Calculated properties

1. P-4m2 InGaAs2(001) [zincblende (100)] on C2/m BiS2(10-1): r2SCAN+rVV10 with HSE06 band edges (remark: this method missed its lab check) conduction band offset Ec(InGaAs2) − Ec(BiS2) 0.10 eV
2. ordered Mg0.2Cd0.8S [I-4], Cd self-interstitial (Cd_i), defect formation energy minimized over growth conditions: r2SCAN+rVV10 with HSE06 band edges (remark: further charges may be stable) defect formation energy E^f for a mid-gap Fermi level 0.65 eV
3. Ni-Ir-Pt compound NiIr2Pt [Pmm2]: r2SCAN + spin-orbit coupling magnetocrystalline anisotropy constant 0.97 MJ/m³, magnetic anisotropy energy (MAE) 0.33 meV per magnetic atom
4. barium holmium ruthenium oxide Ba2HoRuO6 [Fm-3m], neutral Ru vacancy (V_Ru), Ru-rich chemical potentials: DFT (r2SCAN) (remark: ends as Ho on Ru's site beside a vacancy of Ho) defect formation energy 9.18 eV
5. fergusonite LaNbO4 [C2/c], interstitial Nb, in the growth that favours it most: r2SCAN with HSE06 band edges energy of formation for net charge -1 with the electron chemical potential at the VBM 7.80 eV
6. yttrium nickel germanide Y2NiGe2 [C2/m]: DFT (r2SCAN) Curie temperature TC 143 K, magnon band width 301 meV
7. calcium lanthanum antimonide CaLaSb [I4/mmm]: r2SCAN+rVV10 Vzz(Ca) 0.93 ×10²¹ V/m², asymmetry parameter of the electric field gradient at Ca 0.90, abs(CQ) for Ca 0.914 MHz, highest pure quadrupole resonance frequency of calcium 0.179 MHz, Vzz(La) 1.16 ×10²¹ V/m², abs(CQ) for La 5.78 MHz
8. MgB2C2 [Cmce], B vacancy, site 8f at 0 0.09 0.22: hybrid DFT (HSE06) (remark: further charges may be stable) (+2/+3) charge transition level above the VBM 0.69 eV, (+2/+3) charge transition level below the CBM 1.20 eV, (-1/+2) charge transition level above the VBM 0.85 eV, (-1/+2) charge transition level below the CBM 1.04 eV, (-2/-1) charge transition level above the VBM 1.56 eV, (-2/-1) charge transition level below the CBM 0.33 eV
9. AlAs(100) on ZnSnAs2(100), coincidence cell 3: r2SCAN+rVV10 with HSE06 band edges (remark: not checked against measurements) valence band offset Ev(AlAs) − Ev(ZnSnAs2) -0.75 eV, conduction band offset Ec(AlAs) − Ec(ZnSnAs2) 0.59 eV
10. SrAuAl [P63/mmc]: DFT (r2SCAN) Vzz(Au) 27.2 ×10²¹ V/m², asymmetry parameter of the electric field gradient at Au 0.00
11. Sc-Pt-Au compound ScPt2Au [P4/mmm], Au-197 Mossbauer data: DFT (r2SCAN) Au Mössbauer ΔEQ -0.96 mm/s, Vzz(Au) -9.08 ×10²¹ V/m², asymmetry parameter of the electric field gradient at Au 0.00
12. Cu6Au2Zn3 [P-1]: DFT (r2SCAN) Vzz(Au) -15.7 ×10²¹ V/m², asymmetry parameter of the electric field gradient at Au 0.87, abs(CQ) for Au 208 MHz, highest pure quadrupole resonance frequency of gold 116 MHz